Formula, Symmetry, System, Functional, Remark, CBM effective mass [m₀]
tetragonal TiPbO3, "P4mm, no. 99", -, PBEsol, doubtful, 0.80
Ba2SrTi3O9, Cmmm, "+2.4% uniaxial strain along [100], other dimensions held", AM05, -, 0.57
LaBiAl2O6, I-42m, -, BLYP, -, 0.31
cubic PbHfSrBaO6, "F-43m, no. 216", -, RPBE, -, 0.32